- CdZnGe₂O₆ [#146]: r2SCAN+D3(BJ) effective mass of electrons 0.22 mₑ
- SiO₂ [#227], +3.6% strain along [001], no Poisson relaxation: PBE+D3(BJ) effective mass of electrons 0.57 mₑ; vs measured: SiO2 (amorphous): electron mass = 0.5 m_e (film, tunnelling effective mass, thermally grown thin oxide, Fowler-Nordheim tunnelling)
- InScN₂ [#166]: LAK effective mass of electrons 0.75 mₑ
- Ta₂O₅ [#25], -1% (001) biaxial strain: RPBE effective mass of electrons 0.58 mₑ
- Na5LiS6 [Amm2], +2.4% biaxial strain in the (010) plane, other dimensions held: DFT (PBE) effective mass of electrons 0.37 mₑ
- Cs₂SiF₆ [#225]: DFT-LDA effective mass of electrons 0.48 mₑ
- Cu2S [Pn-3m]: DFT-LDA effective mass of electrons 0.19 mₑ
- LaCuAsCl [R3m]: revPBE effective mass of electrons 1.32 mₑ
- GeBi₂In₂S₇ [#164]: DFT-LDA effective mass of electrons 0.27 mₑ
- TiLa₂O₅ [#62], under uniaxial strain of -3% in the [100] direction: DFT (PBE) effective mass of electrons 2.47 mₑ
- Zr₃HfO₈ [#21], +3% (100) biaxial strain: DFT-LDA effective mass of electrons 0.64 mₑ
- MoWTe₄ [#187]: DFT-LDA effective mass of electrons 0.41 mₑ
- SnGe3S4 [Pm]: rev-vdW-DF2 effective mass of electrons 0.26 mₑ
- AlY₃O₆ [#8], +2.4% (001) biaxial strain: DFT (PBE) effective mass of electrons 0.47 mₑ
- GaScYN₃ [#156]: DFT-LDA effective mass of electrons 0.36 mₑ
- Ir₂Cl₃Br₃ [#6]: DFT-LDA effective mass of electrons 1.25 mₑ